Simulation summary

When SnAs₄Se₇ (space group No. 164) is calculated with HSE, the theoretical E_g is 0.5 eV. When MgPtNiIn (space group F-43m) is calculated with PBEsol+SOC, the theoretical E_g is 0.0 eV.